Computed values

According to r2SCAN, InAs (F-43m) at a substitutional Zr doping level of 5.6×10²⁰ cm⁻³ (In-site dopant fraction x = 3.12%) (periodic array of neutral dopants, at the undoped r2SCAN+rVV10 lattice, site symmetry 222) (remark: the same calculation in HSE06 missed its lab check; another form is close in energy, and other methods may prefer it; dopant states pin the Fermi level, so the carrier count is an estimate) has a Δm*_opt/m*_opt due to SOC (rigid-band undoped host, same electron count) of 1 %.
At the r2SCAN level, AlP (F-43m) at a substitutional Se doping level of 3.8×10²⁰ cm⁻³ (P-site dopant fraction x = 1.56%) (periodic arrangement of neutral dopant atoms, cell size and shape as in the undoped r2SCAN bulk) (remark: the same calculation in HSE06 missed its lab check) shows a Δm*_opt/m*_opt due to SOC (rigid-band undoped host, same electron count) of 0.0 %.
At the r2SCAN level, In2O3 (Ia-3) with Hf on 1.56% of the In sites (4.8×10²⁰ cm⁻³) (periodic array of neutral dopants, site beside 6 O, at the undoped r2SCAN lattice, site symmetry 2) (remark: the same calculation in HSE06 missed its lab check; another form is close in energy, and other methods may prefer it) shows a Δm*_opt/m*_opt due to SOC (rigid-band undoped host, same electron count) of 0.0 %.
According to r2SCAN, P6_3mc InN with a substitutional C_In concentration of 4.5×10²⁰ cm⁻³ (1.39% of In sites) (periodic array of neutral dopants, at the undoped r2SCAN lattice, site symmetry m) (remark: the same calculation in HSE06 missed its lab check) has a Δm*_opt/m*_opt due to SOC (rigid-band undoped host, same electron count) of 0.0 %.